Ta2AuAl (space group P4/mmm), (110) surface, 6.0 Å film by r²SCAN => density of states within about 0.2 eV of the Fermi level 0.727 states/eV per atom